Simulation summary

At the r2SCAN+rVV10 level, SnN$_2$F$_4$ (No. 2) shows a per-atom electron population of the occupied F(2p) states of 5.6 and a mean energy of the filled fluorine 2p states measured from the valence band edge of -1.94 eV.
According to r2SCAN meta-GGA, B2 RuTi has a per-atom electron population of the occupied Ti(3d) states of 2.7, a band center ε_3d − E$_F$ of occupied Ti states of -2.75 eV, a per-atom electron population of the occupied Ru(4d) states of 7.4 and a band center ε_4d − E$_F$ of occupied Ru states of -3.03 eV.
At the r2SCAN meta-GGA level, GaSc$_2$As (No. 63) shows a per-atom electron population of the occupied Sc(3d) states of 1.8, a band center ε_3d − E$_F$ of occupied Sc states of -2.10 eV, a per-atom electron population of the occupied Ga(4s) states of 1.1, a band center ε_4s − E$_F$ of occupied Ga states of -6.44 eV, a per-atom electron population of the occupied Ga(4p) states of 2.6 and a band center ε_4p − E$_F$ of occupied Ga states of -2.23 eV.
At the r2SCAN+rVV10 level, BaCsAsS$_4$ (No. 62) shows a per-atom electron population of the occupied As(4p) states of 2.8, a per-atom electron population of the occupied S(3p) states of 4.9 and a mean energy of the filled sulfur 3p states measured from the valence band edge of -1.75 eV.
At the r2SCAN+rVV10 level, ThInCsBr$_6$ (No. 163) shows a per-atom electron population of the occupied Cs(5p) states of 6.0, a mean energy of the filled cesium 5p states measured from the valence band edge of -7.32 eV, a per-atom electron population of the occupied In(5s) states of 2.0, a mean energy of the filled indium 5s states measured from the valence band edge of -2.16 eV, a per-atom electron population of the occupied In(5p) states of 0.7 and a per-atom electron population of the occupied Th(6d) states of 2.1.
At the r2SCAN meta-GGA level, AgSc$_2$YC (No. 123) shows a per-atom electron population of the occupied Y(4d) states of 2.1, a band center ε_4d − E$_F$ of occupied Y states of -1.99 eV, a per-atom electron population of the occupied Sc(3d) states of 1.7, a band center ε_3d − E$_F$ of occupied Sc states of -1.79 eV, a per-atom electron population of the occupied Ag(4d) states of 9.7 and a band center ε_4d − E$_F$ of occupied Ag states of -4.82 eV.
At the r2SCAN+rVV10 level, diarsenic pentaselenide (No. 43) shows a per-atom electron population of the occupied As(4s) states of 1.8, a mean energy of the filled arsenic 4s states measured from the valence band edge of -10.36 eV, a per-atom electron population of the occupied As(4p) states of 2.9, a per-atom electron population of the occupied Se(4p) states of 4.2 and a mean energy of the filled selenium 4p states measured from the valence band edge of -2.67 eV.
At the r2SCAN+rVV10 level, CaAsI (No. 11) shows a per-atom electron population of the occupied As(4s) states of 1.8, a band center ε_4s − E$_F$ of occupied As states of -10.63 eV, a per-atom electron population of the occupied As(4p) states of 3.8, a band center ε_4p − E$_F$ of occupied As states of -2.78 eV, a per-atom electron population of the occupied I(5p) states of 5.7 and a band center ε_5p − E$_F$ of occupied I states of -3.49 eV.
According to r2SCAN meta-GGA, MgB$_2$S$_4$O$_{16}$ (No. 15) has a per-atom electron population of the occupied B(2p) states of 1.1, a mean energy of the filled boron 2p states measured from the valence band edge of -7.85 eV, a per-atom electron population of the occupied S(3p) states of 1.3, a mean energy of the filled sulfur 3p states measured from the valence band edge of -6.59 eV, a per-atom electron population of the occupied O(2p) states of 4.8 and a mean energy of the filled oxygen 2p states measured from the valence band edge of -3.17 eV.
At the r2SCAN meta-GGA level, CuGa₃Nd (I4mm, No. 107) shows a per-atom electron population of the occupied Nd(5d) states of 2.3, a band center ε_5d − E$_F$ of occupied Nd states of -2.39 eV, a per-atom electron population of the occupied Cu(3d) states of 9.7, a band center ε_3d − E$_F$ of occupied Cu states of -3.66 eV, a per-atom electron population of the occupied Ga(4s) states of 1.1 and a band center ε_4s − E$_F$ of occupied Ga states of -6.61 eV.
According to r2SCAN meta-GGA, In7IrTaO8 (F-43m) has a per-atom electron population of the occupied In(5s) states of 1.0, a band center ε_5s − E$_F$ of occupied In states of -5.47 eV, a per-atom electron population of the occupied In(5p) states of 1.1, a band center ε_5p − E$_F$ of occupied In states of -4.61 eV, a per-atom electron population of the occupied Ir(5d) states of 8.1 and a band center ε_5d − E$_F$ of occupied Ir states of -2.96 eV.
At the r2SCAN+U level, Ce2Ti2SiO9 (C2/m) shows a per-atom electron population of the occupied Si(3p) states of 0.8, a mean energy of the filled silicon 3p states measured from the valence band edge of -6.63 eV, a per-atom electron population of the occupied O(2p) states of 4.9 and a mean energy of the filled oxygen 2p states measured from the valence band edge of -4.74 eV.
According to r2SCAN meta-GGA, Sc8CoGa2 (C2/m) has a per-atom electron population of the occupied Sc(3d) states of 1.9, a band center ε_3d − E$_F$ of occupied Sc states of -1.35 eV, a per-atom electron population of the occupied Co(3d) states of 7.9, a band center ε_3d − E$_F$ of occupied Co states of -2.11 eV, a per-atom electron population of the occupied Ga(4s) states of 1.3 and a band center ε_4s − E$_F$ of occupied Ga states of -6.62 eV.
According to r2SCAN meta-GGA, Ga$_3$Au$_2$Sc$_3$ (No. 63) has a per-atom electron population of the occupied Ga(4p) states of 2.7 and a band center ε_4p − E$_F$ of occupied Ga states of -2.76 eV.
At the r2SCAN+rVV10 level, LaSb3Se6 (P21/m) shows a per-atom electron population of the occupied Se(4p) states of 4.5 and a mean energy of the filled selenium 4p states measured from the valence band edge of -2.54 eV.
At the r2SCAN meta-GGA level, RuMg$_2$La$_4$Sr$_2$O$_{12}$ (No. 139) shows a per-atom electron population of the occupied O(2p) states of 5.0 and a band center ε_2p − E$_F$ of occupied O states of -2.83 eV.